HSE run on cubic Ca6Mg2O in Fm-3m, (111)-oriented surface, 5.8 Å film (remark: doubtful: it includes the strain energy of another functional's geometry) finished: surface energy σ = 0.60 J m⁻²
MACE-MPA-0 (machine-learned potential) run on trigonal diiron silicide in P-3m1, (11-20)-oriented surface, 7.8 Å film finished: surface energy σ = 2.08 J m⁻²
vdW-DF3-opt2 run on SrPbSe2 in P4/mmm, (110) surface, 9.2 Å film (remark: doubtful: it includes the strain energy of another functional's geometry) finished: surface energy σ = 0.38 J m⁻²
WC run on monoclinic LaCoAl in C2/m, (010)-oriented surface, 4.4 Å film (remark: doubtful: it includes the strain energy of another functional's geometry) finished: surface energy σ = 1.47 J m⁻²
HSE run on monoclinic aluminium antimonide in Cm, (010)-oriented surface, 9.6 Å film (remark: doubtful: it includes the strain energy of another functional's geometry) finished: surface energy σ = 0.18 J m⁻²
HSE run on hexagonal La2LuScO6 in P-6m2, (11-20)-oriented surface, 5.6 Å film finished: surface energy σ = 1.05 J m⁻²
HSE run on tetragonal Mg2Hf2Ti in I4/mmm, (110)-oriented surface, 6.4 Å film (remark: doubtful: it includes the strain energy of another functional's geometry) finished: surface energy σ = 1.54 J m⁻²
WC run on BaNi3P2 in C2/m, (100) surface, 19.8 Å film (remark: doubtful: it includes the strain energy of another functional's geometry) finished: surface energy σ = 1.35 J m⁻²
MACE-MPA-0 (machine-learned potential) run on tetragonal La8Zn in I4/mmm, (110)-oriented surface, 7.5 Å film finished: surface energy σ = 0.66 J m⁻²
r2SCAN+rVV10 run on Zr4VCN4 in I4mm, (110) surface, 6.8 Å film (remark: doubtful: it includes the strain energy of another functional's geometry) finished: surface energy σ = 1.79 J m⁻²
HISS run on tetragonal EuZn2Sn2 in P4/nmm, (100)-oriented surface, 9.1 Å film (remark: doubtful: it includes the strain energy of another functional's geometry) finished: surface energy σ = 0.62 J m⁻²
r²SCAN run on orthorhombic CeAgSi2 in Cmcm, (001)-oriented surface, 8.3 Å film (remark: doubtful: it includes the strain energy of another functional's geometry) finished: surface energy σ = 1.30 J m⁻²
PET-MAD-S 1.6 (machine-learned potential) run on orthorhombic Zr3S in Cmcm, (010)-oriented surface, 5.0 Å film finished: surface energy σ = 1.74 J m⁻²
LDA run on monoclinic scandium oxide fluoride in P2_1/c, (010)-oriented surface, 10.2 Å film (remark: doubtful: it includes the strain energy of another functional's geometry) finished: surface energy σ = 2.23 J m⁻²
r2SCAN+D4 run on BaBePH in P3m1, (11-20) surface, 6.0 Å film finished: surface energy σ = 0.69 J m⁻²
MS-PBEl run on Rh5Cu in P4/mmm, (101) surface, 10.4 Å film (remark: doubtful: it includes the strain energy of another functional's geometry) finished: surface energy σ = 2.43 J m⁻²
HISS run on tetragonal Nb4Mo in I4/m, (101)-oriented surface, 8.8 Å film (remark: doubtful: it includes the strain energy of another functional's geometry) finished: surface energy σ = 2.93 J m⁻²
LDA run on cubic Y3Al in Pm-3m, (111)-oriented surface, 8.2 Å film (remark: doubtful: it includes the strain energy of another functional's geometry) finished: surface energy σ = 1.20 J m⁻²
GGA-PBEsol run on orthorhombic Co2PtNi3 in Amm2, (010)-oriented surface, 7.7 Å film finished: surface energy σ = 2.62 J m⁻²
GGA-PBEsol run on TiTaSb in I4/mmm, (001) surface, 14.3 Å film finished: surface energy σ = 0.91 J m⁻²
HSE run on orthorhombic AgCu2AuSn2 in Cmcm, (010)-oriented surface, 12.6 Å film (remark: doubtful: it includes the strain energy of another functional's geometry) finished: surface energy σ = 0.58 J m⁻²
HSE run on orthorhombic barium metaniobate in Pbam, (100)-oriented surface, 12.1 Å film finished: surface energy σ = 0.69 J m⁻²
SCAN+rVV10 run on BaGaAl in P-6m2, (11-20) surface, 4.4 Å film (remark: doubtful: it includes the strain energy of another functional's geometry) finished: surface energy σ = 0.84 J m⁻²
optB88-vdW run on cubic NaSrAs in F-43m, (110)-oriented surface, 7.6 Å film (remark: doubtful: it includes the strain energy of another functional's geometry) finished: surface energy σ = 0.64 J m⁻²
r2SCAN+rVV10 run on monoclinic TiNb4 in C2/m, (100)-oriented surface, 20.2 Å film (remark: doubtful: it includes the strain energy of another functional's geometry) finished: surface energy σ = 2.74 J m⁻²
r²SCAN run on monoclinic CsPdBr3 in C2/c, (110)-oriented surface, 19.0 Å film finished: surface energy σ = 0.12 J m⁻²
HSE run on tetragonal BaIr2GaSn in P4/nmm, (100)-oriented surface, 6.6 Å film (remark: doubtful: it includes the strain energy of another functional's geometry) finished: surface energy σ = 1.01 J m⁻²
GGA-PBEsol run on trigonal Hf2Ni4ZnGa in P-3m1, (10-10)-oriented surface, 10.5 Å film finished: surface energy σ = 2.61 J m⁻²
GGA-PBEsol run on monoclinic InGa2Al2P5 in Cm, (010)-oriented surface, 7.8 Å film finished: surface energy σ = 0.86 J m⁻²
GGA-PBEsol run on cubic Co3Ni in Pm-3m, (111)-oriented surface, 4.0 Å film finished: surface energy σ = 2.43 J m⁻²
r²SCAN run on rhombohedral ScPt2Zn2Ga2 in R-3m, (0001)-oriented surface, 6.9 Å film finished: surface energy σ = 1.26 J m⁻²
MACE-MPA-0 (machine-learned potential) run on SrNi2In2 in C2/m, (001) surface, 9.6 Å film finished: surface energy σ = 0.78 J m⁻²